Computed values

Formula  Case  Theory  Remark  E_int at R = 2.2 Å [eV]
isolated neutral As–Y atom pair  ΔE = E_pair − ΣE_atom, lowest electronic state identified  scalar-relativistic ωB97M-V  not checked against measurements  -1.883